First-principles data

We ran r2SCAN+rVV10 on the (110) surface of In3AsSe3 in Pmm2 and found that its surface energy is 0.59 J/m2.
When the (10-11) surface of barium metaniobate (BaNb2O6) in P-31m is calculated with r²SCAN, the surface energy is 0.58 J/m2.
When the (221) surface of TiTa3Si2 in Cmmm is calculated with r²SCAN, the surface energy is 2.81 J/m2.
We ran r²SCAN on the (30-1) surface of Pt2Ge5 (platinum germanide) in C2/c and found that its surface energy is 0.73 J/m2.